Calculated properties

We ran r2SCAN on HSE06 geometries on Pt incorporated on the Zn sublattice (PtZn) in B4 ZnO (charge -1, spin 1/2, about Cs symmetry, nucleus: Zn with 4 O at 1.95 to 2.02 Å, 3.73 Å from the atom with the most spin) (remark: the isotropic part lacks core polarization) and found that its isotropic ⁶⁷Zn hyperfine coupling a is 8.31 MHz and its axial ⁶⁷Zn hyperfine coupling b (A∥ = a + 2b) is 0.85 MHz.
When the F-Zn pair (FO–ZnGa) in beta-Ga2O3 (charge +1, spin 1/2, on the Ga site with 4 O at a mean 1.84 Å and the O site with 3 Ga at a mean 1.91 Å, about C1 symmetry, nucleus: Zn with 3 O at 1.86 to 1.96 Å and 1 F at 2.02 Å, part of the defect, 1.96 Å from the atom with the most spin) is calculated with r2SCAN on HSE06 geometries (remark: the isotropic part lacks core polarization), the isotropic ⁶⁷Zn hyperfine coupling a is -12.0 MHz and the axial ⁶⁷Zn hyperfine coupling b (A∥ = a + 2b) is -1.47 MHz.
We ran DD-PBE0 on HSE06 geometries on Ga on Al's site next to Zn on Al's site in alpha-Al2O3 in R-3c (charge +1, spin 1, about C1 symmetry, nucleus: Zn with 6 O at 1.92 to 2.23 Å, part of the defect, 2.23 Å from the atom with the most spin) (remark: HSE06, which gave the structure, may spread the hole too far; the isotropic part lacks core polarization) and found that its isotropic ⁶⁷Zn hyperfine coupling a is -63.6 MHz and its axial ⁶⁷Zn hyperfine coupling b (A∥ = a + 2b) is -5.85 MHz.
We ran HSE06 on W incorporated on the In sublattice (WIn) in InGaZnO4 in P2/m (Ga and Zn ordered in rows, charge +1, spin 1, on the In site with 6 O at a mean 2.19 Å, about C2h symmetry, nucleus: Zn with 4 O at 1.96 to 2.04 Å, 3.55 Å from the atom with the most spin, mean of 4 alike) (remark: sensitive to the k-mesh; the isotropic part lacks core polarization) and found that its isotropic ⁶⁷Zn hyperfine coupling a is 2.86 MHz and its axial ⁶⁷Zn hyperfine coupling b (A∥ = a + 2b) is 0.17 MHz.
When Zn on Ti's site in anatase TiO2 in I41/amd (charge -1, spin 1/2, about C2v symmetry, nucleus: Zn with 6 O at 2.01 to 2.21 Å, part of the defect, 2.21 Å from the atom with the most spin) is calculated with DD-PBE0 on HSE06 geometries (remark: this charge is never the stable one; the isotropic part lacks core polarization), the isotropic ⁶⁷Zn hyperfine coupling a is -6.10 MHz and the axial ⁶⁷Zn hyperfine coupling b (A∥ = a + 2b) is -0.64 MHz.
We ran HSE06 on the Ge-Zn pair (GeAl–ZnAl) in wurtzite AlN (charge +1, spin 1/2, about C1 symmetry, nucleus: Zn with 4 N at 1.95 to 2.22 Å, part of the defect, 2.22 Å from the atom with the most spin) (remark: the isotropic part lacks core polarization) and found that its isotropic ⁶⁷Zn hyperfine coupling a is -52.9 MHz and its axial ⁶⁷Zn hyperfine coupling b (A∥ = a + 2b) is 8.73 MHz.